clean Si(001)-2×1 at an in-plane strain of −3.0%, neutral N atom on Si's site, surface cell area 2.22 nm²; rev-vdW-DF2//r²SCAN+rVV10 (remark: r2SCAN+rVV10 missed its lab check; includes a rearrangement of the surface); segregation energy from the ninth atomic layer to the top atomic layer (negative if favourable) -1.94 eV; segregation energy from the ninth atomic layer to the third atomic layer (between the dimer rows) (negative if favourable) 0.04 eV; segregation energy from the ninth atomic layer to the third atomic layer (under a dimer row) (negative if favourable) -1.31 eV; segregation energy from the ninth atomic layer to the fourth atomic layer (between the dimer rows) (negative if favourable) -0.03 eV; segregation energy from the ninth atomic layer to the fourth atomic layer (under a dimer row) (negative if favourable) -1.16 eV; segregation energy from the ninth atomic layer to the sixth atomic layer (negative if favourable) -0.17 eV